| crystal | case | theory | remark | result |
|---|---|---|---|---|
| reaction Rh(MeCp)(chd)* + O* → Rh(MeCp)* + cyclo[CH(O)CHCH2CH2CHCH]* on Rh(211) precovered with 7.9 O per nm² | 1.78 nm² cell, chd: 1,3-cyclohexadiene | harmonic transition-state theory on rev-vdW-DF2 | this method missed its lab check on clean surfaces' barriers; the layer rearranges into a higher form than its reference, and a lower one may exist; an adsorbate's ring lies on the surface, and has nearly left its metal; the barrier may be too low, as DFT didn't follow the whole path; an earlier saddle may be higher; may be too fast, as any rise to the separated fragments isn't counted | log10 of the forward rate constant in s⁻¹ (200 °C, per site at unit coverages) 2.3; log10 of the forward rate constant in s⁻¹ (300 °C, per site at unit coverages) 4.1; log10 of the forward rate constant in s⁻¹ (400 °C, per site at unit coverages) 5.4 |
| process Hf(NH$_3$)F(a) → Hf(NH$_2$)(HF)(a) at the Hf/N-terminated HfN(100) surface | - | harmonic transition-state theory on optB88-vdW//rev-vdW-DF2 | the same calculation in rev-vdW-DF2 missed its lab check on barriers; probably too high; no saddle, and the path may rise further; a reactant or product has no intact minimum | log10 of the forward rate constant in s⁻¹ (200 °C) -9.9; log10 of the forward rate constant in s⁻¹ (300 °C) -5.5; log10 of the forward rate constant in s⁻¹ (400 °C) -2.5 |
| reaction Al(CH3)* → Al* + CH3* on Al/Co-terminated CoAl(110) precovered with 7.7 Al(CH3) per nm² | in-plane cell area 0.91 nm² | harmonic transition-state theory on optB88-vdW//rev-vdW-DF2 | the same calculation in rev-vdW-DF2 missed its lab check on clean surfaces' barriers; no saddle, and the path may rise further | log10 of the forward rate constant in s⁻¹ (200 °C) -10.5; log10 of the forward rate constant in s⁻¹ (300 °C) -6.1; log10 of the forward rate constant in s⁻¹ (400 °C) -3.0; log10 of the backward rate constant in s⁻¹ (300 °C, per site at unit coverages) 11.6 |
| reaction RuCl2(CO)3* + H* → RuCl(CO)3* + HCl* on the Al/Ru-terminated RuAl(110) surface | - | harmonic transition-state theory on r2SCAN+rVV10//rev-vdW-DF2 | the same calculation in rev-vdW-DF2 missed its lab check on barriers; the barrier may be too low, as DFT didn't follow the whole path; the saddle is mainly another motion than the bond's breaking; the slab's lower magnetic state isn't used | log10 of the forward rate constant in s⁻¹ (200 °C, per site at unit coverages) -4.8; log10 of the forward rate constant in s⁻¹ (300 °C, per site at unit coverages) -1.4; log10 of the forward rate constant in s⁻¹ (400 °C, per site at unit coverages) 0.9; log10 of the backward rate constant in s⁻¹ (300 °C, per site at unit coverages) 6.9 |
| AlF$_2$* → AlF* + F* on Pt(111) | - | harmonic transition-state theory on RPBE//rev-vdW-DF2 | - | log10 of the forward rate constant in s⁻¹ (200 °C) -6.6; log10 of the forward rate constant in s⁻¹ (300 °C) -3.3; log10 of the forward rate constant in s⁻¹ (400 °C) -1.0; log10 of the backward rate constant in s⁻¹ (300 °C, per site at unit coverages) 10.1 |
| the reaction Ni(EtCp)2* → Ni(EtCp)* + (EtCp)* on Ni/Si-terminated NiSi(111) precovered with 3.9 I per nm² | 1.54 nm² cell | harmonic transition-state theory on optB88-vdW//rev-vdW-DF2 | the same calculation in rev-vdW-DF2 missed its lab check on clean surfaces' barriers; the barrier may be too high, as the path starts above the reactants' lowest state; may be too fast, as any rise to the separated fragments isn't counted | log10 of the forward rate constant in s⁻¹ (200 °C) -1.9; log10 of the forward rate constant in s⁻¹ (300 °C) 0.6; log10 of the forward rate constant in s⁻¹ (400 °C) 2.3 |
| elementary step IrF$_6$* → IrF$_5$* + F* on B-covered Ir(111) with 21.3 preadsorbed B atoms per nm² | in-plane cell area 1.03 nm² | harmonic transition-state theory on optB88-vdW//rev-vdW-DF2 | the same calculation in rev-vdW-DF2 missed its lab check on clean surfaces' barriers; the surface itself rearranges; an adsorbed state may be short-lived; the search may have missed a lower arrangement of the layer; may be too fast, as any rise to the separated fragments isn't counted | log10 of the forward rate constant in s⁻¹ (200 °C) 11.9; log10 of the forward rate constant in s⁻¹ (300 °C) 12.0; log10 of the forward rate constant in s⁻¹ (400 °C) 12.1 |
| the reaction RuF5* + Al* → RuF4* + AlF* on Ru(0001) precovered with 13.8 Al per nm² | 1.02 nm² cell | harmonic transition-state theory on r2SCAN+rVV10//rev-vdW-DF2 | the same calculation in rev-vdW-DF2 missed its lab check on clean surfaces' barriers; an adsorbed state may be short-lived; it may split as it lands; the surface itself rearranges; the barrier may be too high, as the path starts above the reactants' lowest state; may be too fast, as any rise to the separated fragments isn't counted; further bonds break past the saddle | log10 of the forward rate constant in s⁻¹ (200 °C, per site at unit coverages) -8.9; log10 of the forward rate constant in s⁻¹ (300 °C, per site at unit coverages) -5.0; log10 of the forward rate constant in s⁻¹ (400 °C, per site at unit coverages) -2.2 |
| cyclo[CCHCHCHCH](a) → cyclo[CCCHCHCH](a) + H(a) step on a Ni$_2$Al$_3$(10-11) slab with Al termination | - | harmonic transition-state theory on RPBE//rev-vdW-DF2 | the barrier may be far too high, as the path may not begin at the reactant's lowest pose | log10 of the forward rate constant in s⁻¹ (200 °C) -1.7; log10 of the forward rate constant in s⁻¹ (300 °C) 0.9; log10 of the forward rate constant in s⁻¹ (400 °C) 2.7; log10 of the backward rate constant in s⁻¹ (300 °C, per site at unit coverages) -2.2 |
| dissociation of adsorbed MoOCl$_3$ into adsorbed MoOCl$_2$ and Cl on Cl-precovered Mo(110) (8.0 Cl atoms per nm²) | in-plane cell area 1.12 nm² | harmonic transition-state theory on rev-vdW-DF2 | this method missed its lab check on clean surfaces' barriers; the layer rearranges into a higher form than its reference, and a lower one may exist; the barrier may be too high, as the path starts above the reactants' lowest state; may be too fast, as any rise to the separated fragments isn't counted | log10 of the forward rate constant in s⁻¹ (200 °C) 3.5; log10 of the forward rate constant in s⁻¹ (300 °C) 5.2; log10 of the forward rate constant in s⁻¹ (400 °C) 6.4 |
| dissociation of AlH(CH$_3$)$_2$* into AlH(CH$_3$)* and CH$_3$* on the Al-terminated Al$_3$Ta(110) slab precovered by N(CH$_3$)$_2$ at 3.6 per nm² | in-plane cell area 1.4 nm² | harmonic transition-state theory on rev-vdW-DF2 | this method missed its lab check on clean surfaces' barriers; the layer rearranges into a higher form than its reference, and a lower one may exist; only an estimate, as no saddle converged | log10 of the forward rate constant in s⁻¹ (200 °C) 11.0; log10 of the forward rate constant in s⁻¹ (300 °C) 11.4; log10 of the forward rate constant in s⁻¹ (400 °C) 11.6 |
| CH$_2$CH* → C$_2$H$_2$* + H* on Al/Cu-terminated θ-CuAl$_2$(101) | - | harmonic transition-state theory on r2SCAN+rVV10//rev-vdW-DF2 | the same calculation in rev-vdW-DF2 missed its lab check on barriers | log10 of the forward rate constant in s⁻¹ (200 °C) 1.6; log10 of the forward rate constant in s⁻¹ (300 °C) 3.5; log10 of the forward rate constant in s⁻¹ (400 °C) 4.9; log10 of the backward rate constant in s⁻¹ (300 °C, per site at unit coverages) 4.0 |